First-principles data

With rev-vdW-DF2//r²SCAN+rVV10, we obtain for MoOCl4 adsorbed on clean, unfunctionalized surface of amorphous HfO2 (1.19 nm² cell) (remark: this method missed its lab check on desorption; one patch of a glass that a learned potential made; the adsorbed molecule has a nearly broken bond) an energy change on adsorption of the intact molecule (negative if bound) of -2.39 eV. With rev-vdW-DF2//r²SCAN+rVV10, we obtain for MoOF4 adsorbed on AlN(0001) surface terminated by NH2 on three quarters of the top Al and by NH3 on the remaining quarter (1.00 nm² cell) (remark: not checked against measurements; includes a surface proton's move; the polar slab has an unscreened field) an energy change on adsorption of the intact molecule (negative if bound) of -0.88 eV. With r²SCAN+rVV10, we obtain for MoO2Cl2 adsorbed on a full inhibitor layer of trimethoxy(propyl)silane (bound by Si(nPr)(OMe)3 → SiC5H13O2* + CH3O*; 1.3 per nm²), less one molecule per cell, on clean (001) surface of C54-TiSi2 (1.57 nm² cell) (remark: not checked against measurements; the slab has a lower form) an energy change on adsorption of the intact molecule (negative if bound) of -5.08 eV. Calculations on tricarbonyl(trimethylenemethane)ruthenium adsorbed on a full inhibitor layer of benzenethiol (bound by PhSH → C6H5S* + ½ H2; 5.4 per nm²), less one molecule per cell, on clean (111) facet of Cu (1.48 nm² cell) with optB88-vdW//r²SCAN+rVV10 (remark: not checked against measurements) yield an energy change on adsorption of the intact molecule (negative if bound) of -0.55 eV.